When the removal of one surface atom as SiF(g) on H-passivated Si(110) (one H per top Si atom) in which 0.8 H/nm² have been swapped for F (simulation cell with a 1.25 nm² cross-section parallel to the surface) is calculated with RPBE//r2SCAN+rVV10 (remark: not checked against measurements; an upper bound), the lowest-energy removal cost among the sites examined, any ligands taken off the surface is 4.68 eV.